First-principles data

* orthorhombic Co$_{6}$Sn$_{5}$Al [Cmmm]: r2SCAN unit-cell parameter a 4.352 angstrom, b-axis lattice constant 13.10 angstrom, lattice constant c 6.151 angstrom, density 9.223 g/cm³, mean distance to the closest neighbouring atom 2.630 angstrom, shortest bond length from Co to its first coordination sphere 2.598 angstrom
* orthorhombic Fe$_{2}$Ni [Immm], -1% biaxial strain in the (010) plane: r2SCAN (remark: doubtful: it relaxed to a cell whose proportions differ from the given one's by over 8%) theoretical electronic band gap 0.0 eV
* rhombohedral MgZn$_{5}$Se$_{6}$ [R3]: HSE06 theoretical min. direct gap 2.612 eV
* rhombohedral CaCu$_{2}$Ga [R$\bar{3}$m]: HSE06 single-crystal elastic constant C13 15.97 GPa, single-crystal elastic constant C33 77.93 GPa, single-crystal elastic constant C44 16.35 GPa, Hill-averaged Poisson ratio 0.262, longitudinal sound speed in the polycrystalline material 4.399 km/s, S-wave velocity of the polycrystalline material 2.497 km/s
* monoclinic SbO$_{2}$IF$_{8}$ [P2$_{1}$/c]: rVV10 (remark: without LO-TO splitting) highest Γ-point phonon frequency 731 cm⁻¹
* AsOFCl2 [P21/c]: r2SCAN+D3(BJ) mean atomic volume 22 Å³/atom
* trigonal CrVZrN$_{3}$ [P3m1], +1.5% biaxial strain in the (0001) plane, other dimensions held: OFR2 (remark: doubtful) N(E) within ~0.2 eV of E$_{F}$ 0.573 states/eV per atom, spin polarization near the Fermi level -36.97 %, largest on-site spin moment 2.490 Bohr magnetons
* monoclinic CBr$_{3}$F$_{3}$Si [C2/m]: rVV10 (remark: without LO-TO splitting) highest Γ-point phonon frequency 1108 cm⁻¹
* Ta3NbO6 [P-1], -2.4% uniaxial strain along [100]: r2SCAN (remark: doubtful) electron band mass 2.17 m0
* NiCuSn [Imma], at 4.5 GPa: HISS mean atomic volume 14 Å³/atom
* cinnabar-type HgSe, +2.4% shear strain between [11-20] and [1-100]: evGW@r2SCAN strong-absorption edge at α = 10 × 10⁴ cm⁻¹ 2.882 eV, reflectance R at λ = 589 nm 30.05 %, refractive index at 589 nm 3.421, extinction coefficient κ (λ = 589 nm) 0.141, refractive index at 193 nm 1.457, extinction coefficient κ (λ = 193 nm) 2.137; vs measured: unstrained HgSe (F-43m): refractive index = 3.46 (at 589 nm)
* Ta2Nb3Ti2 [R-3m]: PET-OMat-S (machine-learned potential) single-crystal elastic constant C44 19.57 GPa, Hill-averaged Poisson ratio 0.438, longitudinal sound speed in the polycrystalline material 4.205 km/s, S-wave velocity of the polycrystalline material 1.394 km/s, elastic Debye temperature θ$_{D}$ 180.5 K